Calculated properties

Crystal  Space group  Functional  Speed of sound (shear waves, polycrystal) [km s⁻¹]  θD from the mean sound velocity [K]
Zn4LuY3P4O4  Pm  MACE-MPA-0+D3(BJ) (machine-learned potential)  3.042  399.1
Tl6Sr3AsP5  Cm  PET-OMAD-S (machine-learned potential)  1.940  212.4
Al3CoRh2  P4/mmm  DFT (r2SCAN)  4.000  567.9
Ca4TeSF4  Cmmm  PET-MAD-S 1.6 (machine-learned potential)  2.831  357.8
Ti6VCrMn8  I4/mmm  DFT (PBEsol)  3.559  514.6
Co2MoNbSi2  Pmn21  PET-OMat-S (machine-learned potential)  3.954  556.5
ordered Zr0.6Ti0.4O  C2/m  MACE-MPA-0 (machine-learned potential)  3.139  447.9
RuOsMg2O8  P2  MACE-MPA-0 (machine-learned potential)  2.991  444.8
Au3CuNi2Pt6Co4  P1  MACE-MPA-0 (machine-learned potential)  1.960  270.8
Cu2MgSiTe2S2  Pmn21  MACE-MPA-0 (machine-learned potential)  2.099  244.7
Ni4PtPd3Fe4Co4  C2/m  PET-OMat-S (machine-learned potential)  2.903  416.0
ordered PdBiTe0.25Se0.75  R3  PET-MAD-S 1.6 (machine-learned potential)  1.692  197.1
Y5ScGa2O2  Amm2  DFT (r2SCAN)  3.147  380.2
In2Ca2SrAs4  C2/m  PET-OMat-S (machine-learned potential)  2.194  233.8
Mo2WPt6CuNi2  Cmmm  EAM (force field)  1.587  219.9
Mg4Ag2Au4InHg  P2/m  PET-MAD-S 1.6 (machine-learned potential)  1.420  180.8
Ag3CuPd10Mo2  Amm2  MACE-MPA-0 (machine-learned potential)  2.388  318.9
CaCs2Se2  Ibam  DFT (PBEsol)  1.189  116.1
Al2GaIn3P3Sb2As  R3  PET-OMat-S (machine-learned potential)  2.383  263.7
AgCuPt10  Cm  EAM (force field)  1.795  245.4
ordered Hf3Co2Si1.5Ge1.5  Amm2  SevenNet-0 (machine-learned potential)  2.038  273.7
CuV3  Cmmm  DFT (PBEsol)  2.845  410.9
Mg2AlGa3S4Se4  P1  DFT (PBEsol)  2.331  270.3
Sn3Ge3Se3STe2  Cm  PET-OMat-S (machine-learned potential)  1.701  187.1
ordered Al0.5In0.5N  Cmmm  DFT (r2SCAN)  3.645  511.3
ordered Ta0.5Nb2.5W2Mo2  Amm2  PET-MAD-S 1.6 (machine-learned potential)  2.433  316.3
Cu3Ti3Ta  P6mm  DFT (r2SCAN)  2.670  364.1
ordered Sr4CdInSn1.5Si0.5  Fmm2  PET-OMAD-S (machine-learned potential)  1.888  194.6
AuCaSrP  Cm  PET-OMat-S (machine-learned potential)  1.598  171.4
ordered Sn1.5Si1.5N4  Cc  MACE-MPA-0 (machine-learned potential)  3.501  487.8
ordered Mg1.5Zn0.5GaPN4  P1  hybrid DFT (HSE06)  4.745  709.9
Ga2CuAgTe3Se  P1  SevenNet-0 (machine-learned potential)  1.516  166.6